Simulation summary

rhombohedral Tl6RuO6 [R-3] | r²SCAN | 6s orbital population per Tl atom (occupied states): 1.6 | normalized first moment of the occupied Tl 6s projected density of states about E_F: -4.36 eV | 6p orbital population per Tl atom (occupied states): 0.8 | normalized first moment of the occupied Tl 6p projected density of states about E_F: -3.82 eV | 4d orbital population per Ru atom (occupied states): 5.6 | normalized first moment of the occupied Ru 4d projected density of states about E_F: -4.37 eV